DFT results

Compound & Case & Theory & Remark & Total energy of the corresponding bulk phase relative to the bulk m-phase (P21/c) [meV per cation] \\
\hline
free-standing (010) slab of polar orthorhombic (Pca21) ZrO2 with 5 cation layers & uncapped clean surfaces, c-axis polar & r2SCAN on r2SCAN+rVV10 geometries & not checked against measurements & 50.0 \\
free-standing (011) slab of polar orthorhombic (Pca21) Hf0.5Zr0.5O2 with 8 cation layers & 2 F in place of one O at a substitution density of 1 per 37 Å² on each surface, polar axis [001], Hf and Zr occupying alternate planes, face polarity assigned from the original cut & r2SCAN on r2SCAN+rVV10 geometries & not checked against measurements & 54.6 \\
a free-standing (101) film of 8 cation layers cut from polar orthorhombic (Pca21) HfO2 & polar axis c, with 4 H2O taken up on each face per 36 Å² cell & PBEsol on r2SCAN+rVV10 geometries & not checked against measurements & 60.0 \\